Rb4K8SbAsBi2 [Imm2], at 1 GPa by PBE0 => calculated band gap 1.1 eV
C10H20N6NiO8S2 [P-1], at 2 GPa by LDA => calculated band gap 1.3 eV
Sr3Sc2ZrO9 [P-3m1] by TM => calculated band gap 0.0 eV
Sc3Y2Ga2N7 [R3m], at 6 GPa by HSE => calculated band gap 1.3 eV
TlHO [P-1], on the lattice of InHO by rev-vdW-DF2 (remark: doubtful: the gap is so narrow that the bands may be crossed or inverted) => calculated band gap 0.1 eV
BaSr2S3 [C2/c] by revPBE0 => calculated band gap 4.1 eV
Hf4O4TeS3 [I4mm] by rev-vdW-DF2 => calculated band gap 1.3 eV
LaAuSTe [R-3m] by rev-vdW-DF2 => calculated band gap 0.0 eV
VSnPtTe6 [Cm] by HSE => calculated band gap 0.0 eV
BaAlBr6 [Fm-3m], on the lattice of CaAlBr6 by HSEsol => calculated band gap 0.0 eV
CoNiV2Sb4 [P-3m1], -1.5% biaxial strain in the (0001) plane by r²SCAN => calculated band gap 0.0 eV
La2Au3Al4Ge [P-4m2], -1% uniaxial strain along [100] by GGA-PBEsol => calculated band gap 0.0 eV
Tl2LiTiCl6 [P-3m1], on the lattice of K2LiTiCl6 by HSE => calculated band gap 2.5 eV
H4CuO2Cl2 [Pmna], at 7.5 GPa by r2SCAN+rVV10 => calculated band gap 0.9 eV
ZnCd4S4Se [P1] by sX-LDA => calculated band gap 1.7 eV
AgHf2N3 [P-3m1] by BEEF-vdW => calculated band gap 1.9 eV
Mg2Pb2SSe3 [P3m1] by HSE => calculated band gap 2.0 eV
LaSc3As4Se4 [Pm], +1.5% biaxial strain in the (010) plane by HSE => calculated band gap 0.4 eV
Co7Al2 [P-3m1], no spin by LDA => calculated band gap 0.0 eV
Au7Al [P-1] by WC => calculated band gap 0.0 eV
Ga4P3Bi [I-42m] by B3LYP => calculated band gap 1.5 eV
tungsten dioxydifluoride [Cmcm] by HSE => calculated band gap 3.9 eV
Rb2K2AgAuP2 [Pm], +0.75% biaxial strain in the (010) plane by HSE => calculated band gap 1.7 eV
AgFeRh4Al2 [P4/mmm] by r2SCAN+rVV10 => calculated band gap 0.0 eV